DFT results

compound, space group, system, functional, remark, result
Na2K2OSe, "P4mm, No. 99", -0.8% biaxial strain in the (100) plane, GGA-PBEsol, -, lowest ω_opt(Γ) (< 0 if imaginary) -42.47 cm⁻¹; average high-frequency dielectric constant 3.790; orientationally averaged refractive index in the long-wavelength limit 1.947
NaHS, "I4/m, No. 87", -1.2% biaxial strain in the (001) plane, evGW0@r2SCAN, -, calculated bandgap 5.32 eV
Ni5Ta, "P-62m, No. 189", -4.5% uniaxial strain along [0001], r²SCAN, -, lowest ω_opt(Γ) (< 0 if imaginary) 151.8 cm⁻¹
PtCoSe4, "P2/m, No. 10", -1.5% uniaxial strain along [010], SG4, -, calculated bandgap 0.00 eV
AlIn2YN4, "Cmmm, No. 65", -, WC, doubtful: it includes the strain energy of another functional's geometry, E_f -0.81 eV/atom
Hg4SeS3, "P-43m, No. 215", -, HSE, -, calculated bandgap 0.30 eV
GaIr2Hf, "I4/mmm, No. 139", -2.4% biaxial strain in the (001) plane, r²SCAN, -, lowest ω_opt(Γ) (< 0 if imaginary) 122.7 cm⁻¹
KGeP, "R3m, No. 160", -, TASK, -, me* 0.35 m0
SbRh3, "Pm-3m, No. 221", on the lattice of VRh3, HSE, -, calculated bandgap 0.00 eV
Al2Ag2SSe3, "C2, No. 5", -, SOGGA11, -, cell volume per atom 24.4 Å³/atom
ZrMnAg2Se4, "Fmm2, No. 42", -, optPBE-vdW, -, E_f -0.56 eV/atom
Ga2Li2ScCa, "P-3m1, No. 164", on the lattice of CaScCu2Ga2, HSE, -, lowest ω_opt(Γ) (< 0 if imaginary) 112.3 cm⁻¹